Crystal & Space group & Theory & Result \\
\hline
Na3CoIn3O8 & R-3m & r2SCAN+U & principal EFG component V_zz at the Na site -1.01 ×10²¹ V/m²; quadrupole asymmetry parameter for sodium 0.44; Na NQCC (absolute value) 2.54 MHz; frequency of the uppermost Na NQR line 1.31 MHz; principal EFG component V_zz at the Co site 13.5 ×10²¹ V/m²; quadrupole asymmetry parameter for cobalt 0.00 \\
CuSrKF6 & P312 & HSE06 & calculated E_g 4.28 eV \\
SrPdSn & Pnma & r2SCAN & interband ε_2 at 3 eV 10; interband ε_2 at 5 eV 5.5 \\
WO3 & P4/nmm & r2SCAN & average Bader volume per W atom 8.9 Å3; average Bader volume per O atom 14.9 Å3 \\
Mo13O33 & P1 & r2SCAN+U shifted to the HSE06 gap & refractive index extrapolated to infinite wavelength 3.16; ε_inf 10.0; n(589 nm) 2.28; optical anisotropy Δn in the long-wavelength limit 0.644; optical anisotropy Δn (589 nm) 0.186; absorption threshold for vertical transitions at α = 1 μm⁻¹ 0.64 eV \\
Ag3O4 & P2_1/c & r2SCAN & unscreened free-electron (Drude) plasma energy 1.82 eV; lowest unscreened intraband plasma energy over electric-field directions 1.57 eV; solar absorptance at zero transmittance 63 %; visible light transmission (VLT) through a 10 nm film 32 %; hyperbolic spectral bandwidth Δ(ħω) 0.00 eV; average interband ε₂ between 800 and 2500 nm 5.8 \\
NiSbTe & P2_1/c & r2SCAN & volume-specific absorption cross-section σ_abs/V of a small sphere in H₂O (400–700 nm) 13 μm²/μm³; volume-specific absorption cross-section σ_abs/V of a small sphere in H₂O (700–1350 nm) 5.2 μm²/μm³ \\
Zn4CuPt3Ba2 & P-4m2 & r2SCAN & first-neighbor distance r(Cu–Zn) 2.55 Å; first-neighbor distance r(Pt–Zn) 2.55 Å; first-neighbor distance r(Ba–Pt) 3.38 Å \\
Pd2YLaAs2 & P-3m1 & r2SCAN & plasma frequency 1.58 eV; Fermi-surface rms average of v_F 3.27 ×10⁵ m/s; ρ_0λ product 76.6 ×10⁻¹⁶ Ω m²; plasma frequency along the direction where it is lowest 1.33 eV; maximum plasma frequency 1.69 eV; ρ × λ (best axis) 72.1 ×10⁻¹⁶ Ω m² \\
V2PaK3O8 & C2/m & r2SCAN & vanadium 3d occupation number per atom 3.1; band center ε_3d − E_VBM of occupied V states -4.43 eV; oxygen 2p occupation number per atom 4.8; band center ε_2p − E_VBM of occupied O states -4.72 eV \\
Pt8Pd2Ru & C2/m & r2SCAN & avg. Bader charge (Ru) 0.62 e; avg. Bader charge (Pd) 0.13 e; avg. Bader charge (Pt) -0.11 e \\
Bi2Ni4ZrHf2Sb2 & I-42m & r2SCAN & Sb NQCC (absolute value) 87.6 MHz; frequency of the uppermost Sb NQR line 26.3 MHz \\